* TiSb4 (#65): rMS-RPBEl formation energy per atom -0.11 eV atom⁻¹
* V2MoGe6 (#21), neutral vanadium antisite on the germanium site (next to 5 Ge, 3 Mo and 2 V), 36-atom supercell: HSEsol electronic DOS in a window of about ±0.4 eV centered on the Fermi energy 0.356 states/eV per atom
* Ba2CaMg3 (P4/mmm), neutral B interstitial, 24-atom cell, from the pure elements: PBEsol+D3(BJ) (remark: doubtful: it includes the strain energy of another functional's geometry) ΔEf 1.62 eV
* Ga3Al3P4As2 (#156), As_Al^{×} (site 1 of 3), 48-atom supercell: DFT-r2SCAN average displacement of first-nearest-neighbor atoms away from the defect site 0.143 Å, largest displacement magnitude among host-lattice atoms 0.241 Å
* (11-20)-oriented CoNiCu4 surface (#156), 7.5 Å thick film: DFT-HSE06 net spin moment 0.48 μ_B/atom
* AuAgIn, (001)-oriented film, thickness ≈ 9 Å: mBEEF electronic DOS in a window of about ±0.2 eV centered on the Fermi energy 0.284 states/eV per atom
* Ba2Mg6Sn3 (#157): DFT-r2SCAN electronic DOS in a window of about ±0.4 eV centered on the Fermi energy 0.337 states/eV per atom
* SnSiGe2 (P-4m2), Pb substituting for Si (site 1 of 2), 1 in 8: DFT-HSE06 computed largest energy gap near the Fermi level 0.360 eV, computed electronic gap between occupied and empty levels 0.360 eV
* AuGaTe2 (P1): DFT (LDA) computed largest energy gap near the Fermi level 0.249 eV, computed electronic gap between occupied and empty levels 0.249 eV
* HfSn2S6 (#164), Br_S (site 1 of 3), substitution level 1/24: r²SCAN+D3(BJ) lattice constant a 3.659 Å, unit cell dimension c 17.90 Å, average nearest-neighbor distance at the 3-coordinate dopant site 2.843 Å, ΔV/V (per-atom volumes) 1.400 %
* BaPdZn2 (#160): DFT-PBEsol formation energy per atom -0.41 eV atom⁻¹
* ZrSn4S6Se4 (#156), N_S (site 4 of 6), substitution level 1/18: r²SCAN+D3(BJ) cell spin magnetic moment 1 μ_B, maximum local spin moment 0.778 μ_B
* AsP5 (#8), two-dimensional crystal, 1-layer: sX-LDA (remark: doubtful) E_vac − E_CBM 4.17 eV
* (010)-oriented Ag2HgGeS3Se surface (#8), 4.0 Å thick film: DFT-PBEsol surface formation energy 0.42 J/m2
* Ti2Ir5Rh (#139): DFT-r2SCAN formation energy per atom -0.77 eV atom⁻¹
* Ni5CuGe2 (#55), Vac_Cu^{×}, 32-atom cell, μi = μi(pure element): PET-OMat-S (machine-learned potential) ΔEf 0.89 eV
* cubic silver tantalate: GW (G0W0 from r²SCAN) computed bandgap energy 2.90 eV
* TiVO4 (Pmma), (100) surface, 3.8 Å film: DFT-HSE06 ionization potential 6.17 eV
* ordered Mg0.2Cd0.8S0.4Se0.6 (#8), In_Cd (site 2 of 4), substitution level 1/12: DFT-HSE06 (remark: doubtful: it includes the strain energy of another functional's geometry) energy of substitution 1.16 eV
* (0001)-oriented Nb2W5 surface (#166), 19.3 Å thick film: r²SCAN+SOC surface formation energy 3.68 J/m2
* Hf5ZrRu6 (Cmmm): BEEF-vdW electronic DOS in a window of about ±0.4 eV centered on the Fermi energy 0.290 states/eV per atom
* Pb2SnSeTe2 (#156), Te_i^{×}, 24-atom cell, μi = μi(pure element): DFT-HSE06 (remark: doubtful: it includes the strain energy of another functional's geometry) ΔEf 2.42 eV
* Ru3Sn7 (#229), Os_Ru, substitution level 1/12: MACE-MPA-0 (machine-learned potential) energy of substitution 0.72 eV
* HfTi4Te10 (P-3m1), Se substituting for Te (site 5 of 5), 1 in 30: HSE06+D3(BJ) (remark: doubtful: it includes the strain energy of another functional's geometry) energy of substitution -0.59 eV
* (100)-oriented ordered AlP0.5As0.5 surface (#29), 6.8 Å thick film: DFT-PBEsol surface formation energy 0.52 J/m2
* YbMn2Ge2 (#139), Vac_Ge^{×}, 25-atom cell, μi = μi(pure element): DFT-r2SCAN (remark: doubtful: it includes the strain energy of another functional's geometry) ΔEf 2.35 eV
* Ca8Sb5P (I-4): GAM electronic DOS in a window of about ±0.4 eV centered on the Fermi energy 0.586 states/eV per atom
* Ba2CuGa7 (#99), Ba_i^{×}, 30-atom cell, μi = μi(pure element): DFT-HSE06 (remark: doubtful: it includes the strain energy of another functional's geometry) ΔEf 4.32 eV
* Rh5Ge3, (100)-oriented film, thickness ~14 Å, Pd replacing the outermost Rh atoms: optPBE-vdW vacuum work function 4.64 eV
* Mg3Bi2 (R-3c): DFT-PBEsol formation energy per atom -0.20 eV atom⁻¹; vs measured: Mg3Bi2 (P-3m1): formation enthalpy = -132 kJ/mol (298 K, Knudsen effusion mass spectrometry)
* CsCdBiBr6 (#149): r²SCAN+D3(BJ)-ATM+SOC (remark: doubtful) direction-averaged hole mass mh (harmonic mean) 5.944 m_e
* ZrS2 (P21/m), (100) surface, 9.6 Å film: DFT-r2SCAN E_vac − E_CBM 4.86 eV